We ran r²SCAN on monoclinic Ba4Ga(CN2)N3 (No. 14) and found that its occupation n_2p per C atom is 1.9, its occupied C 2p band center relative to the valence band maximum is -6.29 eV, its occupation n_2p per N atom is 4.3 and its occupied N 2p band center relative to the valence band maximum is -2.31 eV. When monoclinic BaLaN4 (No. 5) is calculated with r²SCAN, the occupation n_2p per N atom is 3.5 and the barycentre of the filled part of the N 2p band referenced to the Fermi energy is -5.67 eV. We ran r²SCAN on tetragonal MgZnGa5 (No. 123) and found that its occupation n_3d per Zn atom is 9.9, its barycentre of the filled part of the Zn 3d band referenced to the Fermi energy is -7.92 eV, its occupation n_4s per Ga atom is 1.3, its barycentre of the filled part of the Ga 4s band referenced to the Fermi energy is -5.82 eV, its occupation n_4p per Ga atom is 2.2 and its barycentre of the filled part of the Ga 4p band referenced to the Fermi energy is -3.87 eV. When orthorhombic SrPd4P2 (No. 65) is calculated with r²SCAN, the occupation n_4d per Pd atom is 9.3, the barycentre of the filled part of the Pd 4d band referenced to the Fermi energy is -3.07 eV, the occupation n_3p per P atom is 3.7 and the barycentre of the filled part of the P 3p band referenced to the Fermi energy is -4.41 eV. When tetragonal GdFe2B2 (No. 139) is calculated with r²SCAN, the occupation n_2p per B atom is 2.6 and the barycentre of the filled part of the B 2p band referenced to the Fermi energy is -3.22 eV. When tetragonal CaPtAuIn2 (No. 129) is calculated with r²SCAN, the occupation n_5d per Pt atom is 9.2, the barycentre of the filled part of the Pt 5d band referenced to the Fermi energy is -3.22 eV, the occupation n_5d per Au atom is 9.7, the barycentre of the filled part of the Au 5d band referenced to the Fermi energy is -4.73 eV, the occupation n_5s per In atom is 1.3 and the barycentre of the filled part of the In 5s band referenced to the Fermi energy is -5.86 eV. When tetragonal KNa2ThF8 (No. 119) is calculated with r²SCAN, the occupation n_2p per F atom is 5.5 and the barycentre of the filled part of the F 2p band referenced to the Fermi energy is -1.16 eV. We ran r²SCAN on MnCoAs (Pnma) and found that its occupation n_3d per Mn atom is 5.6, its barycentre of the filled part of the Mn 3d band referenced to the Fermi energy is -3.10 eV, its occupation n_3d per Co atom is 8.0, its barycentre of the filled part of the Co 3d band referenced to the Fermi energy is -1.93 eV, its occupation n_4s per As atom is 1.6 and its barycentre of the filled part of the As 4s band referenced to the Fermi energy is -12.70 eV.